Computed values

Task: estimate the HSE06@PBE result for BAlN₂ (Cm, monoclinic).
Answer: theoretical smallest direct gap 5.920 eV

Q: What does PBE give for Li4TeSeO8 (Amm2) (+3% biaxial strain in the (001) plane)?
A: The theoretical smallest direct gap is 2.861 eV.

Q: What does r2SCAN give for In₂AlSb₃ (I4̄m2, tetragonal)?
A: The theoretical smallest direct gap is 0.606 eV.

Q: What does GW (G0W0@PBE) give for perovskite KZnF₃ (Pm3̄m, cubic) (uniaxially strained by +2% along [001], zero transverse strain)?
A: The theoretical smallest direct gap is 8.705 eV.

Q: What does HSE03 give for bismuthinite (Bi₂S₃) (Pnma, orthorhombic)?
A: The theoretical smallest direct gap is 1.831 eV.
When Bi2S3 (Pnma) is measured, the smallest direct gap is 1.7 eV (electrodeposited film).

Task: estimate the PBEsol result for rock-salt PbSe (Fm3̄m, cubic).
Answer: theoretical smallest direct gap 0.173 eV
When it is measured, the smallest direct gap is 0.29 eV (rocksalt, 300 K).

Q: What does HSE06@PBE give for Ga₂BP₃ (Imm2, orthorhombic) (-3% (001) biaxial strain)?
A: The theoretical smallest direct gap is 1.865 eV.

Q: What does HSE06 give for InScB₂S₆ (R3̄, rhombohedral)?
A: The theoretical smallest direct gap is 2.591 eV.

Q: What does PBEsol+D3 give for GaAl₇As₄Sb₄ (Cm, monoclinic)?
A: The theoretical smallest direct gap is 0.457 eV.

Task: estimate the PBEsol result for HfSSe (P2/m, monoclinic).
Answer: theoretical smallest direct gap 0.576 eV

Q: What does PBE0@PBE give for Cd3MgSn2O8 (Pm) (+2% biaxial strain in the (100) plane)?
A: The theoretical smallest direct gap is 3.041 eV.

Task: estimate the PBEsol0 result for HgZnPt2F12 (P-1).
Answer: theoretical smallest direct gap 4.500 eV